Simulation summary

KNiF4 in P-62m
functional: r²SCAN+U
magnetic moment per atom: 0.00 μB per atom

CdMn2OSe2 in I-4m2
functional: r²SCAN+rVV10
magnetic moment per atom: 0.00 μB per atom

TiPt2 in I4/mmm
functional: r2SCAN
magnetic moment per atom: 0.00 μB per atom

α-Sr3(PO4)2 in R-3m
functional: r2SCAN
magnetic moment per atom: 0.00 μB per atom

RbTlHg2Br6 in P2_1/m
functional: r²SCAN+rVV10
magnetic moment per atom: 0.00 μB per atom

Zr3Rh3Sn2Bi in Imm2
functional: r2SCAN
magnetic moment per atom: 0.00 μB per atom

CdPtO3 in P6_322
functional: HSE06
magnetic moment per atom: 0.00 μB per atom

Cs2NiFeO4 in I-4
functional: r²SCAN+U
magnetic moment per atom: 0.25 μB per atom

FeBe5 in F-43m
functional: PBE
magnetic moment per atom: 0.24 μB per atom

BeC3N2 in P21
functional: r2SCAN
magnetic moment per atom: 0.00 μB per atom

Th7B2C3 in P2/m
functional: r2SCAN
magnetic moment per atom: 0.00 μB per atom

gallium(I) bromide in Fm-3m
functional: r²SCAN+rVV10
magnetic moment per atom: 0.00 μB per atom

LiMoF4 in P-1
functional: PBE
magnetic moment per atom: 0.00 μB per atom

TlSbSe2 in Amm2
functional: r²SCAN+rVV10
magnetic moment per atom: 0.00 μB per atom

Mn3Pd in Pm-3m
functional: PBE
magnetic moment per atom: 0.71 μB per atom

Li2Cu2Co5O10 in P-3m1
functional: r2SCAN
remark: the magnetic order is undecided
magnetic moment per atom: 0.00 μB per atom